Calculations on K2RuTaO6 (Cmmm) with DFT (r2SCAN) yield a shear modulus of 127 GPa and a Young's modulus of 314 GPa.
Calculations on Ru$_3$Ir (P6$_3$/mmc) with DFT (r2SCAN) yield a shear modulus of 199 GPa and a Young's modulus of 503 GPa.
Calculations on NaSr$_2$Ni$_2$O$_6$ (C2/c) with r2SCAN+U yield a shear modulus of 60 GPa and a Young's modulus of 152 GPa.
With DFT (r2SCAN), we obtain for ScZrAsTe$_3$ (Pmmm) a shear modulus of 36 GPa and a Young's modulus of 90 GPa.
Calculations on Co2O3 (Pbcn) with DFT (r2SCAN) yield a shear modulus of 179 GPa and a Young's modulus of 444 GPa.
With r2SCAN+U, we obtain for CdMn$_3$Ti$_2$O$_8$ (C222$_1$) a shear modulus of 48 GPa and a Young's modulus of 130 GPa.
With r2SCAN+U, we obtain for Cu$_5$FeAlRh$_5$O$_{13}$ (P3m1) a shear modulus of 50 GPa and a Young's modulus of 137 GPa.
With DFT (r2SCAN), we obtain for InGe$_{14}$As (F$\bar{4}$3m) a shear modulus of 40 GPa and a Young's modulus of 100 GPa.
Calculations on Ta$_5$AuC$_4$ (P6$_3$/mmc) with DFT (PBEsol) yield a shear modulus of 126.7 GPa and a Young's modulus of 331 GPa.
With DFT (r2SCAN), we obtain for Cr2Co4P3 (P-6) a shear modulus of 115 GPa and a Young's modulus of 288 GPa.
With DFT (PBEsol), we obtain for Ti$_3$Mn$_4$AlH (Pmmm) a shear modulus of 78 GPa and a Young's modulus of 203 GPa.
With DFT (r2SCAN), we obtain for Pt$_2$CrTe$_2$ (R3m) a shear modulus of 13 GPa and a Young's modulus of 35 GPa.
Calculations on Fe$_2$OsAl (P4$_2$/mmc) with DFT (r2SCAN) yield a shear modulus of 89 GPa and a Young's modulus of 235 GPa.
Calculations on ScTiN$_2$ (R$\bar{3}$m) with DFT (r2SCAN) yield a shear modulus of 192.9 GPa and a Young's modulus of 462 GPa.
Calculations on Fe$_2$TiGa (I4/mmm) with DFT (r2SCAN) yield a shear modulus of 47 GPa and a Young's modulus of 127 GPa.
With DFT (r2SCAN), we obtain for V5Al2C3 (R-3m) a shear modulus of 152 GPa and a Young's modulus of 364 GPa.